Computed values

Task: estimate the DFT-PBEsol result for YPdZnGe2 (I-4m2, tetragonal).
Answer: elastic constant C33 192.6 GPa, elastic constant C44 58.63 GPa, direction-averaged Drude plasma frequency 4.207 eV, intraband plasma energy for polarisation parallel to the basal plane 4.447 eV, Drude plasma energy ħω_p along the c axis 3.680 eV and (ρλ)_avg over directions 21.89 10⁻¹⁶ Ω m²

Task: estimate the DFT-PBEsol result for GeSi3 (P-6m2, hexagonal).
Answer: elastic constant C33 201.2 GPa, elastic constant C44 46.07 GPa, ν_H 0.226, empirical Vickers hardness estimate 8.850 GPa, polycrystalline longitudinal elastic wave velocity v_l 7.243 km s⁻¹ and aggregate shear-wave velocity V_S 4.308 km s⁻¹

Q: What does rVV10 give for Mg2Ga2S2Se3 (P-3m1)?
A: The elastic constant C33 is 57.58 GPa, the elastic constant C44 is 12.53 GPa and the ν_H is 0.277.

Task: estimate the DFT-PBEsol result for Ti2NbMoN4 (P-6m2, hexagonal).
Answer: elastic constant C33 705.1 GPa, elastic constant C44 206.8 GPa, ν_H 0.244, polycrystalline longitudinal elastic wave velocity v_l 9.008 km s⁻¹, aggregate shear-wave velocity V_S 5.239 km s⁻¹ and Debye temperature (elastic) 806.1 K

Q: What does DFT-PBEsol give for BaSrPt2Ga2 (P-3m1)?
A: The elastic constant C33 is 66.42 GPa, the elastic constant C44 is 15.94 GPa, the direction-averaged Drude plasma frequency is 4.552 eV, the intraband plasma energy for polarisation parallel to the basal plane is 5.228 eV, the Drude plasma energy ħω_p along the c axis is 2.737 eV and the (ρλ)_avg over directions is 16.96 10⁻¹⁶ Ω m².

Task: estimate the DFT-PBEsol result for LaGaAl (P63/mmc, hexagonal).
Answer: elastic constant C33 88.42 GPa, elastic constant C44 57.70 GPa, direction-averaged Drude plasma frequency 3.766 eV, intraband plasma energy for polarisation parallel to the basal plane 4.070 eV, Drude plasma energy ħω_p along the c axis 3.067 eV and (ρλ)_avg over directions 17.26 10⁻¹⁶ Ω m²

Q: What does BEEF-vdW give for BaIn2Se4 (I422)?
A: The elastic constant C33 is 65.73 GPa, the elastic constant C44 is 12.55 GPa, the largest normal-mode wavenumber at the simulation cell's Brillouin-zone center is 224.4 1/cm, the ν_H is 0.253, the polycrystalline longitudinal elastic wave velocity v_l is 2.879 km s⁻¹ and the aggregate shear-wave velocity V_S is 1.655 km s⁻¹.

Q: What does DFT-PBEsol give for BaAuZn2Sn (I4mm)?
A: The elastic constant C33 is 89.40 GPa, the elastic constant C44 is 26.12 GPa, the ν_H is 0.324, the polycrystalline longitudinal elastic wave velocity v_l is 3.397 km s⁻¹, the aggregate shear-wave velocity V_S is 1.734 km s⁻¹ and the Debye temperature (elastic) is 202.4 K.

Q: What does DFT-HSE06 give for ZrNiSi2 (P4/nmm)?
A: The elastic constant C33 is 194.6 GPa, the elastic constant C44 is 124.6 GPa, the ν_H is 0.249, the polycrystalline longitudinal elastic wave velocity v_l is 6.747 km s⁻¹, the aggregate shear-wave velocity V_S is 3.899 km s⁻¹ and the Debye temperature (elastic) is 522.0 K.

Task: estimate the DFT-PBEsol result for Ti2Co3Al (R-3m, rhombohedral).
Answer: elastic constant C33 341.4 GPa, elastic constant C44 80.70 GPa, ν_H 0.277, polycrystalline longitudinal elastic wave velocity v_l 7.078 km s⁻¹, aggregate shear-wave velocity V_S 3.929 km s⁻¹ and Debye temperature (elastic) 562.5 K

Q: What does DFT-PBEsol give for SrRuGa3 (I4mm, tetragonal)?
A: The elastic constant C33 is 125.0 GPa, the elastic constant C44 is 30.99 GPa, the direction-averaged Drude plasma frequency is 4.212 eV, the intraband plasma energy for polarisation parallel to the basal plane is 4.547 eV, the Drude plasma energy ħω_p along the c axis is 3.445 eV and the (ρλ)_avg over directions is 15.00 10⁻¹⁶ Ω m².

Task: estimate the DFT-PBEsol result for GaAl3Sb3As (R3m).
Answer: elastic constant C33 111.1 GPa, elastic constant C44 27.81 GPa, ν_H 0.266, empirical Vickers hardness estimate 4.717 GPa, polycrystalline longitudinal elastic wave velocity v_l 4.680 km s⁻¹ and aggregate shear-wave velocity V_S 2.641 km s⁻¹

Task: estimate the DFT-PBEsol result for BaMgTl3 (I-4m2, tetragonal).
Answer: elastic constant C33 54.80 GPa, elastic constant C44 13.79 GPa, ν_H 0.318, polycrystalline longitudinal elastic wave velocity v_l 2.490 km s⁻¹, aggregate shear-wave velocity V_S 1.286 km s⁻¹ and Debye temperature (elastic) 137.3 K

Task: estimate the DFT-PBEsol result for Mg2CdZnS4 (P-4m2, tetragonal).
Answer: elastic constant C33 79.67 GPa, elastic constant C44 28.56 GPa, ν_H 0.354, polycrystalline longitudinal elastic wave velocity v_l 5.218 km s⁻¹, aggregate shear-wave velocity V_S 2.483 km s⁻¹ and Debye temperature (elastic) 295.9 K

Q: What does DFT-r2SCAN give for ZrOTe (P4/nmm)?
A: The elastic constant C33 is 26.41 GPa, the elastic constant C44 is 11.46 GPa and the ν_H is 0.226.

Task: estimate the DFT-HSE06 result for MoPd6Zn (P4/mmm, tetragonal).
Answer: elastic constant C33 256.8 GPa, elastic constant C44 102.9 GPa, ν_H 0.303, polycrystalline longitudinal elastic wave velocity v_l 5.160 km s⁻¹, aggregate shear-wave velocity V_S 2.745 km s⁻¹ and Debye temperature (elastic) 373.1 K